DFT results

Compound & System & Theory & Remark & Activation energy (E$_a$) relative to the adsorbed reactant state [eV] \\
\hline
the reaction NH2* → NH* + H* on Ru(0001) precovered with 9.8 NH per nm² & 1.02 nm² cell & RPBE//rev-vdW-DF2 & the layer rearranges into a higher form than its reference, and a lower one may exist; the barrier may be too high, as the path starts above the reactants' lowest state & 1.30 \\
the reaction BO* → B* + O* on Mo(321) & - & RPBE//rev-vdW-DF2 & - & 0.82 \\